Computed values

BAs (space group F-43m) (tensile loading in the [210] direction, uniaxial stress state) was studied in r²SCAN, where its σ_true at 15% tensile strain equals 30.9 GPa, its σ_true at 17.5% tensile strain equals 33.2 GPa, its σ_true at 20% tensile strain equals 34.8 GPa, its σ_true at 22.5% tensile strain equals 35.7 GPa, its σ_true at 25% tensile strain equals 35.6 GPa and its σ_true at 27.5% tensile strain equals 34.9 GPa.

A periodically ordered alloy containing 1 Mn_Cu per 16 Cu lattice sites in Cu (space group Fm-3m) (Cu15Mn, no net charge, symmetry Im-3m, stretched along [110], other stresses zero) was studied in PBEsol, where its σ_true at 8.8% tensile strain equals 5.15 GPa and its σ_true at 10% tensile strain equals 4.56 GPa.